Compound  Case  Theory  Remark  Overall barrier (largest rise from any state to a later one, desorption included) [eV]
H-covered Si(111) with one adatom bound to each topmost Si  etch step (*Si)SiBr3 + H(g) → *Si• + SiHBr3(g) (H• breaking the last Si-Si back bond), in-plane cell area of 1.15 nm²  RPBE//r2SCAN+rVV10  r2SCAN+rVV10 missed its lab check on barriers; for an etchant aimed at that atom, though a free one may go elsewhere; no saddle was found; semilocal DFT tends to lower or remove radicals' barriers  0.00